Simulation summary

| Compound | Symmetry | Case | Functional | Remark | Result | experiment |
|---|---|---|---|---|---|---|
| monoclinic Sr3B2S6 | C2/c, #15 | point defect Mn_{Sr}, on the 8f position with (x, y, z) = (0.16, 0.49, 0.59) | r²SCAN with HSE06 band edges | - | charge-state transition level (0/+) referenced to the VBM 0.52 eV; charge-state transition level (0/+) under the CBM 2.79 eV | - |
| ternary skutterudite Rh2Ge3Se3 | R-3, #148 | point defect V_{Ge}, on the 18f position with (x, y, z) = (0.01, 0.17, 0.84) | DD-RSH-CAM | further charges may be stable | charge-state transition level (2−/−) referenced to the VBM 0.17 eV; charge-state transition level (2−/−) under the CBM 0.71 eV | - |
| keutschite (Cu2AgAsS4) | - | point defect N_{S} | DD-RSH-CAM | - | charge-state transition level (−/0) referenced to the VBM 0.68 eV; charge-state transition level (−/0) under the CBM 0.81 eV | - |
| monoclinic ordered In0.75Al0.25N | Cm, #8 | point defect Fe_{In}, Wyckoff site 2a, x = 0, y = 0, z = 0 | r²SCAN with HSE06 band edges | - | charge-state transition level (+/2+) referenced to the VBM 0.28 eV | - |
| monoclinic zirconium oxide | - | Sr_{Zr}–N_{O} pair | r2SCAN | N_O–Sr_Zr(+5) may not be converged | charge-state transition level (3+/5+) referenced to the VBM -0.37 eV | - |
| a-O66.67Ti33.33 | - | point defect B_{i}, avg. over sites | r2SCAN | the same calculation in HSE06 failed its lab check; a learned potential made the glass | charge-state transition level (2+/3+) referenced to the VBM 2.70 eV; charge-state transition level (+/2+) referenced to the VBM 2.86 eV; charge-state transition level (+/3+) referenced to the VBM 2.77 eV | - |
| tetragonal AlIn2Sb3 | I-4m2, #119 | point defect Sb_{Al} | HSE06 | - | charge-state transition level (+/2+) referenced to the VBM 0.25 eV; charge-state transition level (+/2+) under the CBM 0.69 eV; charge-state transition level (0/+) referenced to the VBM 0.62 eV; charge-state transition level (0/+) under the CBM 0.32 eV | - |
| tetragonal Ca4GeP4 | P42/nmc, #137 | point defect C_{P} | HSE06 | - | charge-state transition level (2+/3+) referenced to the VBM 0.04 eV; charge-state transition level (2+/3+) under the CBM 0.77 eV; charge-state transition level (+/2+) referenced to the VBM 0.17 eV; charge-state transition level (+/2+) under the CBM 0.63 eV; charge-state transition level (0/+) referenced to the VBM 0.27 eV; charge-state transition level (0/+) under the CBM 0.54 eV | - |
| galena (PbS) | Fm-3m | N on S's site | HSE06 | - | charge-state transition level (−/0) referenced to the VBM 0.00 eV; charge-state transition level (−/0) under the CBM 0.81 eV | - |
| tetragonal lutetium tantalate | I41/a, #88 | point defect W_{Ta} | r²SCAN with HSE06 band edges | - | charge-state transition level (0/+) referenced to the VBM 4.09 eV; charge-state transition level (0/+) under the CBM 1.92 eV; charge-state transition level (−/0) referenced to the VBM 4.67 eV; charge-state transition level (−/0) under the CBM 1.34 eV | - |
| monoclinic lanthanum vanadate | P21/c, #14 | antisite vanadium on the La sublattice | r²SCAN with HSE06 band edges | - | charge-state transition level (−/0) referenced to the VBM 3.52 eV; charge-state transition level (−/0) under the CBM 1.63 eV; charge-state transition level (2−/−) referenced to the VBM 5.00 eV; charge-state transition level (2−/−) under the CBM 0.15 eV | - |
| RhSbSe | P213 | Se vacancy | DD-RSH-CAM | - | charge-state transition level (+/2+) referenced to the VBM 0.16 eV; charge-state transition level (+/2+) under the CBM 0.85 eV; charge-state transition level (0/+) referenced to the VBM 0.24 eV; charge-state transition level (0/+) under the CBM 0.77 eV | - |
| β-silicon carbide | - | vanadium dopant on a Si site | DD-RSH-CAM | further charges may be stable | charge-state transition level (0/+) referenced to the VBM 1.12 eV; charge-state transition level (0/+) under the CBM 1.34 eV; charge-state transition level (−/0) referenced to the VBM 1.93 eV; charge-state transition level (−/0) under the CBM 0.52 eV | SiC (3C, F-43m): defect level above the valence band 1.7 eV (for V, donor, Si site, optical photoionization threshold, p-type, photo-EPR threshold), defect level below the conduction band 0.66 eV (for V, 300 K, donor); SiC (6H, P63mc): defect level above the valence band 2.4 eV (for V, acceptor), defect level below the conduction band 780 meV (for V, 150 to 320 K, vanadium acceptor, k2 site, tentative assignment, Laplace photocurrent transient spectroscopy) |
| orthorhombic Ba2YC2O6F3 | Pbcn, #60 | point defect La_{Ba} | r²SCAN with HSE06 band edges | - | charge-state transition level (−/+) referenced to the VBM 5.61 eV; charge-state transition level (−/+) under the CBM 1.76 eV; charge-state transition level (3−/−) referenced to the VBM 6.31 eV; charge-state transition level (3−/−) under the CBM 1.05 eV | - |
| Sr2CaO3 | P-3m1 | Ca vacancy | HSE06 | further charges may be stable | charge-state transition level (+/2+) referenced to the VBM 0.57 eV; charge-state transition level (+/2+) under the CBM 4.30 eV | - |
| KNa2O(OH) | I4mm | H vacancy | HSE06 | - | charge-state transition level (0/+) referenced to the VBM 1.00 eV; charge-state transition level (0/+) under the CBM 2.85 eV; charge-state transition level (−/0) referenced to the VBM 1.12 eV; charge-state transition level (−/0) under the CBM 2.72 eV | - |
| cubic ordered In0.125Ga0.875As | F-43m, #216 | point defect Sn_{In} | r²SCAN with HSE06 band edges | further charges may be stable | charge-state transition level (0/+) referenced to the VBM 1.05 eV | - |
| monoclinic In2BaO4 | P21/m, #11 | point defect V_{In}, at (0.84, 0.25, 0.89) on a 2e lattice site | HSE06 | - | charge-state transition level (+/2+) referenced to the VBM 0.53 eV; charge-state transition level (+/2+) under the CBM 3.17 eV; charge-state transition level (0/+) referenced to the VBM 0.84 eV; charge-state transition level (0/+) under the CBM 2.86 eV | - |
| alpha-copper gallium oxide | - | point defect Ga_{i} | r²SCAN with HSE06 band edges | further charges may be stable | charge-state transition level (2+/3+) referenced to the VBM 0.19 eV | - |
| orthorhombic ScCuBaTe2Se | Cmcm, #63 | point defect V_{Se} | DD-RSH-CAM | further charges may be stable | charge-state transition level (0/2+) referenced to the VBM 0.73 eV; charge-state transition level (0/2+) under the CBM 0.49 eV | - |
| triclinic Ag2VO6As | P-1, #2 | point defect Si_{V} | r²SCAN with HSE06 band edges | - | charge-state transition level (−/0) referenced to the VBM 1.32 eV | - |
| In7AlAs8 | F-43m | interstitial In | r²SCAN+rVV10 with HSE06 band edges | further charges may be stable | charge-state transition level (2+/3+) referenced to the VBM 0.47 eV; charge-state transition level (2+/3+) under the CBM 0.23 eV; charge-state transition level (+/2+) referenced to the VBM 0.56 eV; charge-state transition level (+/2+) under the CBM 0.13 eV; charge-state transition level (0/+) referenced to the VBM 0.69 eV; charge-state transition level (0/+) under the CBM 0.00 eV | - |
| orthorhombic MgBaO2 | Cmcm, #63 | point defect Cr_{Mg} | r²SCAN with HSE06 band edges | - | charge-state transition level (3+/4+) referenced to the VBM 0.22 eV | - |
| Tl3VSe4 | I-43m | Br on Se's site | r²SCAN+rVV10 with HSE06 band edges | further charges may be stable | charge-state transition level (−/0) referenced to the VBM 1.57 eV; charge-state transition level (−/0) under the CBM 0.73 eV | - |
| hexagonal W3Te2Se4 | P-6m2, #187 | point defect Se_{W}, Wyckoff site 1a, x = 0, y = 0, z = 0 | HSE06 | further charges may be stable | charge-state transition level (+/2+) referenced to the VBM 0.15 eV; charge-state transition level (+/2+) under the CBM 0.94 eV; charge-state transition level (0/+) referenced to the VBM 0.46 eV; charge-state transition level (0/+) under the CBM 0.63 eV; charge-state transition level (2−/0) referenced to the VBM 0.98 eV; charge-state transition level (2−/0) under the CBM 0.10 eV | - |
| monoclinic As2TeSe2 | C2/m, #12 | point defect V_{As}, 4i site at (0.12, 0, 0.43) | r²SCAN+rVV10 with HSE06 band edges | further charges may be stable; From another starting structure this defect rearranged the whole cell, so a lower form exists, its energies are upper limits, and its levels may be wrong. But that is only a suspicion, since that run was in the first supercell, whose crystal had moved, and may have been on another site | charge-state transition level (3−/+) referenced to the VBM 0.51 eV | - |
| BaZrO3 | R-3c | V on Zr's site | r²SCAN with HSE06 band edges | - | charge-state transition level (0/+) referenced to the VBM 2.56 eV; charge-state transition level (0/+) under the CBM 2.14 eV; charge-state transition level (−/0) referenced to the VBM 3.07 eV; charge-state transition level (−/0) under the CBM 1.63 eV; charge-state transition level (2−/−) referenced to the VBM 3.88 eV; charge-state transition level (2−/−) under the CBM 0.82 eV | - |
| orthorhombic zinc monoantimonide | - | point defect O_{Sb} | DD-RSH-CAM | further charges may be stable | charge-state transition level (3−/+) referenced to the VBM 0.10 eV; charge-state transition level (3−/+) under the CBM 0.48 eV | - |
| Ca3In2As4 | Pnnm | interstitial H | DD-RSH-CAM | - | charge-state transition level (−/+) referenced to the VBM 0.72 eV; charge-state transition level (−/+) under the CBM 0.23 eV | - |
| trigonal MgSr2BaSi2O8 | P-3m1, #164 | point defect V_{Ba} | DD-RSH-CAM | further charges may be stable | charge-state transition level (−/0) referenced to the VBM 2.19 eV; charge-state transition level (−/0) under the CBM 6.36 eV | - |
| celestine (SrSO4) | Pnma | Ba on Sr's site | r²SCAN with HSE06 band edges | - | charge-state transition level (2−/0) referenced to the VBM 6.31 eV; charge-state transition level (2−/0) under the CBM 1.78 eV | - |
| TeSe | P1 | Cl on Se's site, site 1a at 0.5 0.23 0.68 | HSE06 | further charges may be stable | charge-state transition level (0/+) referenced to the VBM 0.67 eV; charge-state transition level (0/+) under the CBM 0.35 eV; charge-state transition level (−/0) referenced to the VBM 0.75 eV; charge-state transition level (−/0) under the CBM 0.27 eV | - |